Simulation summary

Within DFT-r2SCAN, Cs$_3$(NH$_3$)$_4$F$_3$ in I$\bar{4}$3d is found to have an average volume of cesium atoms by Bader partitioning of 35.6 Å^3, an average volume of nitrogen atoms by Bader partitioning of 19.9 Å^3, an average volume of hydrogen atoms by Bader partitioning of 2.9 Å^3 and an average volume of fluorine atoms by Bader partitioning of 16.2 Å^3.

Within DFT-r2SCAN, Ti$_3$Pt$_2$Ga in P4/mmm is found to have an average volume of titanium atoms by Bader partitioning of 10.5 Å^3, an average volume of platinum atoms by Bader partitioning of 21.0 Å^3 and an average volume of gallium atoms by Bader partitioning of 19.7 Å^3.

Mg3Pd2As2 in Pbcm was studied in DFT-HSE06, where its calculated band gap equals 0.00 eV.

Tl3TmY2Te6 in C2/m was studied in r2SCAN+rVV10, where its atomic volume equals 33.8 Å3/atom.

Within r2SCAN+U, A-site-ordered perovskite NdCu₃Ru₄O₁₂ is found to have a site-projected moment m(Ru), neglecting 4f moments of 1.02 Bohr magnetons.

Li3Tm3ZrS8 in R-3m was studied in DFT-r2SCAN, where its Zr NQCC (absolute value) equals 1.61 MHz and its highest Zr NQR frequency equals 0.484 MHz.

Within DFT-r2SCAN, YRh2Ga in Fm-3m is found to have a bare conduction-electron plasma energy E$_p$ of 2.75 eV, an energy of the lowest plasmon mode of 14.45 eV, a Q$_{LSP}$ (−ε′/ε″) at 633 nm of 0.33, an absorptance averaged over the solar spectrum in the opaque limit of 44 %, a visible transmittance T$_{vis}$ at a film thickness of 10 nm of 35 % and a mean ε2 over 800–2500 nm (interband only, no Drude term) of 43.

LaCoSb2 in I4/mmm was studied in DFT-r2SCAN, where its net magnetic moment μ equals 0.00 μB per atom.

Within r2SCAN+rVV10, FrTe3Se in P-1 is found to have a distance to the convex hull of 37 meV per atom, a volumetric mass density of 5.64 g/cm3 and a formation enthalpy with spin-orbit coupling of -0.450 eV atom⁻¹.

ordered Cs$_{1.5}$Na$_{0.5}$ZnSn in Pm was studied in DFT-r2SCAN, where its distance to the convex hull equals 46 meV per atom, its atomisation energy per atom equals 1.78 eV atom⁻¹, its volumetric mass density equals 4.05 g/cm3 and its formation enthalpy with spin-orbit coupling equals -0.211 eV atom⁻¹.

AgCu$_2$PuCl$_8$ in P$\bar{1}$ was studied in r2SCAN+U+rVV10, where its atomic volume equals 24.4 Å3/atom.

Within DFT-r2SCAN, BaIrCuGa in R3m is found to have an atomic volume of 22.9 Å3/atom.

Co$_2$Pt in Cmcm was studied in DFT-r2SCAN, where its m(Co) equals 2.07 Bohr magnetons and its m(Pt) equals 0.38 Bohr magnetons.

Zr3Au2In in P4/mmm was studied in DFT-r2SCAN, where its K$_0$ equals 114 GPa.

Mg$_2$PdAu in P4/mmm was studied in DFT-r2SCAN, where its zz component of the Mg electric-field-gradient tensor in its principal axis system equals -0.23 ×10²¹ V/m², its Mg quadrupolar asymmetry parameter η$_Q$ equals 0.63, its Mg NQCC (absolute value) equals 1.11 MHz, its highest Mg NQR frequency equals 0.313 MHz, its zz component of the Pd electric-field-gradient tensor in its principal axis system equals -1.44 ×10²¹ V/m² and its Pd quadrupolar asymmetry parameter η$_Q$ equals 0.00.

Within DFT-r2SCAN, Ca$_2$Ni$_4$RhSb$_3$ in P$\bar{4}$m2 is found to have a zz component of the Ca electric-field-gradient tensor in its principal axis system of -0.57 ×10²¹ V/m², a Ca quadrupolar asymmetry parameter η$_Q$ of 0.08, a Ca NQCC (absolute value) of 0.563 MHz, a highest Ca NQR frequency of 0.121 MHz, a zz component of the Rh electric-field-gradient tensor in its principal axis system of 2.00 ×10²¹ V/m² and a Rh quadrupolar asymmetry parameter η$_Q$ of 0.00.